With EAM (force field), we obtain for tetragonal CoAu7 [#139] (remark: not the ground state) a VRH shear modulus G of 33.60 GPa, a Young's modulus (Voigt–Reuss–Hill average) of 94.68 GPa, a C11 of 199.6 GPa, a C12 of 162.8 GPa, a C13 of 160.5 GPa and a C33 of 195.6 GPa.

With PET-MAD-S 1.6 (machine-learned potential), we obtain for rhombohedral In3VO7 [#160] a VRH shear modulus G of 26.00 GPa, a Young's modulus (Voigt–Reuss–Hill average) of 71.95 GPa, a C11 of 111.6 GPa, a C12 of 79.94 GPa, a C13 of 107.7 GPa and a C33 of 197.8 GPa.

With r2SCAN meta-GGA, we obtain for orthorhombic RuSbP [#31] a VRH shear modulus G of 109.2 GPa, a Young's modulus (Voigt–Reuss–Hill average) of 265.4 GPa, an isotropic Poisson ratio (VRH) of 0.215, a longitudinal sound velocity vl (polycrystalline) of 6.194 km/s and a polycrystalline shear wave velocity of 3.731 km/s.

With MACE-MPA-0 (machine-learned potential), we obtain for monoclinic Mn2Se3 [#11] a VRH shear modulus G of 19.13 GPa, a Young's modulus (Voigt–Reuss–Hill average) of 48.72 GPa, an isotropic Poisson ratio (VRH) of 0.274, a longitudinal sound velocity vl (polycrystalline) of 3.352 km/s, a polycrystalline shear wave velocity of 1.872 km/s and a Debye temperature from elastic constants of 224.5 K.

Calculations on trigonal Ca3Mg2Au2P4 [#164] with MACE-MPA-0+D3(BJ) (machine-learned potential) yield a VRH shear modulus G of 40.17 GPa, a Young's modulus (Voigt–Reuss–Hill average) of 103.7 GPa, a C11 of 152.9 GPa, a C12 of 76.80 GPa, a C13 of 48.02 GPa and a C33 of 109.3 GPa.

Calculations on tetragonal Ag4CoAl5 [#123] with MACE-MPA-0 (machine-learned potential) yield a VRH shear modulus G of 23.91 GPa, a Young's modulus (Voigt–Reuss–Hill average) of 66.06 GPa, a C11 of 139.9 GPa, a C12 of 68.46 GPa, a C13 of 77.72 GPa and a C33 of 111.7 GPa.

With GAM, we obtain for tetragonal BaSrCl4 [#123] a VRH shear modulus G of 10.65 GPa, a Young's modulus (Voigt–Reuss–Hill average) of 28.82 GPa, a C11 of 47.69 GPa, a C12 of 30.16 GPa and a C13 of 19.14 GPa.

Calculations on orthorhombic Hg3MgS4 [#38] with PET-OMAD-S (machine-learned potential) yield a VRH shear modulus G of 15.09 GPa, a Young's modulus (Voigt–Reuss–Hill average) of 41.61 GPa, an isotropic Poisson ratio (VRH) of 0.379, a longitudinal sound velocity vl (polycrystalline) of 3.487 km/s, a polycrystalline shear wave velocity of 1.539 km/s and a Debye temperature from elastic constants of 177.9 K.

Calculations on tetragonal Hf2Ir2Co2InGa [#115] with PET-OMat-S (machine-learned potential) yield a VRH shear modulus G of 57.70 GPa, a Young's modulus (Voigt–Reuss–Hill average) of 156.0 GPa, a C11 of 273.5 GPa, a C12 of 92.02 GPa, a C13 of 157.3 GPa and a C33 of 219.1 GPa.

With MEAM (force field), we obtain for CrCo5 [P4/mmm] a VRH shear modulus G of 71.42 GPa, a Young's modulus (Voigt–Reuss–Hill average) of 191.0 GPa, an energy per atom referenced to the Cmmm structure of -6.75 meV per atom, an isotropic Poisson ratio (VRH) of 0.337, a longitudinal sound velocity vl (polycrystalline) of 5.810 km/s and a polycrystalline shear wave velocity of 2.881 km/s.

Calculations on monoclinic Rb6H4ClF [#12] with PET-MAD-S 1.6 (machine-learned potential) yield a VRH shear modulus G of 9.14 GPa, a Young's modulus (Voigt–Reuss–Hill average) of 22.59 GPa, an isotropic Poisson ratio (VRH) of 0.235, a longitudinal sound velocity vl (polycrystalline) of 3.027 km/s, a polycrystalline shear wave velocity of 1.782 km/s and a Debye temperature from elastic constants of 194.9 K.

Calculations on ZnScBi [P4/nmm] with MACE-MPA-0 (machine-learned potential) (remark: doubtful: it relaxed to a cell whose proportions differ from the given one's by over 8%) yield a VRH shear modulus G of 24.94 GPa, a Young's modulus (Voigt–Reuss–Hill average) of 59.28 GPa, a C11 of 63.04 GPa, a C12 of 16.82 GPa, a C13 of 15.26 GPa and a C33 of 64.55 GPa.